First-principles data

[DFT-r2SCAN] In-Zn-O in the amorphous phase (In:Zn at. ratio 2:1), O atom (bonded to 3 In and 1 Zn; 2.83 Å from the defect) at an O vacancy holding one H (charge +1; as H on metal; the missing O was bonded to 3 In; nearest metals In at 2.0 Å, In at 2.3 Å, In at 3.4 Å, In at 3.6 Å and In at 3.8 Å) (remark: not checked against measurements; a learned potential made the glass; without the cell's charged background, about 0.2 eV higher per unit of positive charge; with the core hole its sign may differ): initial-state O 1s binding-energy shift (relative to its element's mean in the defect-free film) = -0.13 eV, initial-state O 1s binding-energy shift (relative to the same atom without the defect) = -0.01 eV
[PBEsol on r²SCAN+rVV10 geometries] Mg-doped SrZrO3 perovskite (1 Mg replacing Sr per 8 f.u.), stress-relaxed, space-group Pm, pseudocubic cell edges a ≤ b ≤ c (remark: not checked against measurements): mean Born effective charge of Sr along a = 2.47 e, mean Born effective charge of Sr along b = 2.46 e, mean Born effective charge of Sr along c = 2.50 e, mean Born effective charge of Mg along a = 2.23 e, mean Born effective charge of Mg along b = 2.17 e, mean Born effective charge of Mg along c = 1.97 e
[rev-vdW-DF2] the reaction AlCl3* → AlCl2* + Cl* on Al-terminated Ni2Al3(10-11) (remark: this method puts whole depositions too far uphill): reaction energy (each species adsorbed separately) = 0.09 eV
[RPBE//r²SCAN+rVV10] initially bare α-Al2O3(1-102), after replacing 8.2 O per nm² by 2 F each, removal of one surface atom as AlF3(g), 1.22 nm² cell (remark: not checked against measurements; a rebuilt layer, which a real surface needn't reach; an upper bound): removal energy (at the easiest site found, with any ligands taken from the surface) = 2.18 eV